Simulation summary

X2-yttrium monosilicate (001) / DFT-r2SCAN / r2SCAN energy change on adsorption of H$_2$ without dissociation -0.17 eV
Rh$_2$SnAs (010) (P2$_1$/c) / DFT-r2SCAN / r2SCAN energy change on adsorption of H$_2$ without dissociation -0.17 eV
Ba$_2$LaReO$_6$ (112) (C2/m) / DFT-r2SCAN / r2SCAN energy change on adsorption of H$_2$ without dissociation -0.12 eV
Ho2S3 (R-3c), (01-12) surface / DFT-r2SCAN / r2SCAN energy change on adsorption of H$_2$ without dissociation -0.17 eV